Within DFT-HSE06, Bi2Se3(100) surface (P2_1/m) (14.4 Å film) is found to have a theoretical direct band gap of 1.729 eV. Experiment gives bulk Bi2Se3 (tetradymite type, R-3m) a band gap of 0.28 eV.
Within DFT-PBEsol, the (001) surface of Mg4La3 (I4/mmm) (16.5 Å film) is found to have an E_vac − EF of 2.94 eV.